Calculated properties

Compound & Case & Functional & Remark & ¹⁷O quadrupolar coupling constant C_Q [MHz] & Asymmetry η$_{Q}$ of the quadrupole coupling tensor \\
\hline
a-In–Ga–Zn–O with cation ratio In:Ga:Zn = 1:3:2 & O atom (bonded to 2 In and 1 Ga; 3.19 Å from the defect) at an O vacancy with one H 2.1 Å away (charge -1; as H on metal; the missing O was bonded to 1 In, 1 Ga and 1 Zn; the metals nearest to the vacant site are Zn at 1.5 Å, Ga at 1.6 Å, In at 2.4 Å, Ga at 3.1 Å and Zn at 3.3 Å) & DFT-r2SCAN & such values missed their lab check; a learned potential made the glass; the structure isn't a minimum in HSE06; metals trap two of the electrons, and in HSE06 such forms are almost never as stable as charge +1 & 5.02 & 0.57 \\